Computed values

[PBE+U] sodium strontium vanadium oxide (NaSrVO4) (space group Pnma): maximum site-projected spin moment = 0.000 Bohr magnetons
[GGA-PBEsol] lead titanium tantalum oxide (Pb2TiTaO6) (space group P4/mmm): net spin moment = 0.1 μB per atom
[PBE+D3(BJ)] Cd2STe (space group P3m1), P3m1 ordering, 38% unlike pairs: volume = 29 Å^3/atom
[EAM (force field)] CoNiCu (space group Imm2): lowest zone-center optical phonon frequency (negative if imaginary) = 161.5 1/cm
[PBE+D3(BJ)] Zn2AsBr (space group P2): volume = 23 Å^3/atom
[GGA-PBE] titanium bismuth iron oxide (TiBiFe2O6) (space group R3), 12 GPa: unit-cell edge length a = 5.253 Å, length of lattice vector c = 13.71 Å, density = 7.062 g cm⁻³, average nearest-neighbor distance = 1.975 Å, shortest Fe–neighbor distance in the first coordination shell = 1.946 Å, d_max from Fe to its first coordination shell = 2.112 Å
[r²SCAN] magnesium zinc selenide (Mg3ZnSe4) (space group Cmmm) (remark: doubtful): reciprocal of the direction-averaged inverse hole effective mass = 0.599 m_e
[CHGNet 0.3.0 (machine-learned potential)] ZrN (space group Fm-3m), on the lattice of TiN: polycrystalline P-wave velocity = 10.49 km/s, transverse elastic wave velocity in the polycrystal = 3.569 km/s, elastic Debye temperature θ_D = 569.1 K [experimental value: unstrained ZrN (B1, Fm-3m): Debye temperature 515 K (calorimetric, computed per mole of metal atoms only, low-temperature specific heat)]